Calculated properties

* Ba3SrAu4 in Im-3m, neutral Sr interstitial, 32-atom cell: HSE12s average DOS within approximately ±0.4 eV of the Fermi level 0.648 states/eV per atom
* Nb-V-Cr compound Nb2VCr21 in C2/m, #12: HSEsol average DOS within approximately ±0.4 eV of the Fermi level 0.418 states/eV per atom
* La-Cu compound La3Cu in P4/mmm, #123, gadolinium atom occupying a lanthanum lattice site (Gd_La) (12-fold site), 1 out of 24: PBEsol average DOS within approximately ±0.4 eV of the Fermi level 1.299 states/eV per atom, spin polarization around the Fermi energy -2.15 %, total magnetic moment per cell 7.794 Bohr magnetons, maximum site-projected spin moment 7.368 Bohr magnetons
* Sr2Au3Zn4Al in C222: r2SCAN average DOS within approximately ±0.4 eV of the Fermi level 0.416 states/eV per atom
* praseodymium ruthenium phosphide PrRu2P2 in I4/mmm, #139, yttrium atom occupying a praseodymium lattice site (Y_Pr), 1 out of 5: PBEsol average DOS within approximately ±0.4 eV of the Fermi level 1.183 states/eV per atom, spin polarization around the Fermi energy 63.33 %, total magnetic moment per cell 7.845 Bohr magnetons, maximum site-projected spin moment 1.927 Bohr magnetons
* cobalt nickel gold nitride CoNi2AuN in P4/mmm, #123, zinc atom occupying a cobalt lattice site (Zn_Co), 1 out of 6: r2SCAN average DOS within approximately ±0.4 eV of the Fermi level 0.669 states/eV per atom, spin polarization around the Fermi energy -43.48 %, total magnetic moment per cell 11.1 Bohr magnetons, maximum site-projected spin moment 1.796 Bohr magnetons
* 211 MAX phase AlCTa2, mercury atom occupying an aluminum lattice site (Hg_Al), 1 out of 8: r2SCAN+SOC average DOS within approximately ±0.4 eV of the Fermi level 0.313 states/eV per atom
* ZrCuGe in Pnma, Ti substituting for Zr, 1 in 8: r2SCAN+SOC average DOS within approximately ±0.4 eV of the Fermi level 0.427 states/eV per atom
* Hf-Zr-Au-Ag compound HfZrAuAg in P4mm, #99, neutral gold antisite on the zirconium site (Au_Zr), supercell of 32 atoms: r2SCAN+SOC average DOS within approximately ±0.4 eV of the Fermi level 0.532 states/eV per atom
* Ru3Sn2S2 in R-3m: PBEsol average DOS within approximately ±0.4 eV of the Fermi level 0.997 states/eV per atom
* Sr-Ag-Al compound SrAg2Al5 in Immm, #71, gold atom occupying a silver lattice site (Au_Ag), 1 out of 8: AM05 average DOS within approximately ±0.4 eV of the Fermi level 0.300 states/eV per atom
* Ba-Al compound Ba2Al in P-62m, #189, tin atom occupying an aluminum lattice site (Sn_Al) (3-fold site), 16.7% Sn-doped: r2SCAN+SOC average DOS within approximately ±0.4 eV of the Fermi level 1.082 states/eV per atom